DFT results

Crystal  Space group  Case  Functional  Result
Nb$_{2}$MoRu$_{4}$Ag  P4/mmm  neutral Ru-on-Ag antisite defect, 32-atom supercell  GAM  density of states within about 0.4 eV of the Fermi level 0.943 states/eV per atom
rock-salt NbC  Fm-3m  Al substituting for Nb, 1 in 27  DFT (PBEsol)  density of states within about 0.4 eV of the Fermi level 0.350 states/eV per atom
ordered Ca$_{2}$Pt$_{4}$Al$_{2.5}$Ga$_{0.5}$Si  C2  closely spaced impurity pair  DFT (r2SCAN)  density of states within about 0.4 eV of the Fermi level 0.441 states/eV per atom; interaction energy of the pair (negative for attraction) 0.002 eV
Mg$_{2}$PdNi  P4/mmm  Cd-for-Mg substitution, site fraction 1/16  DFT (PBEsol)  density of states within about 0.4 eV of the Fermi level 0.358 states/eV per atom